DFT results

| formula | space group | case | functional | remark | net magnetization [Bohr magnetons per atom] |
|---|---|---|---|---|---|
| rhombohedral Bi2FeO6Ru | R3, #146 | +3.6% [0001] uniaxial strain | PBE+U | - | 0.6 |
| cubic MnPd | Pm-3m, #221 | - | PBE | not the ground state | 2.2 |